[r²SCAN] amorphous In-Zn oxide (In:Zn = 1:5), O atom (bonded to 1 In and 3 Zn; 3.47 Å from the defect) at interstitial H (charge +1; as a hydroxyl; nearest metals Zn at 2.2 Å, Zn at 2.4 Å, Zn at 2.5 Å, Zn at 2.6 Å and Zn at 3.0 Å) (remark: such values missed their lab check; a learned potential made the glass; includes a lasting rearrangement of the glass): quadrupole coupling C_Q of ¹⁷O = 3.53 MHz, field-gradient asymmetry η = 0.53
[r2SCAN+rVV10] atomic N adsorbed on bare Si(111), with adatoms and rest atoms (2×2), coverage 0.65 per nm² (remark: some Bader basins are ill defined): net Bader charge on the adsorbate = -2.16 e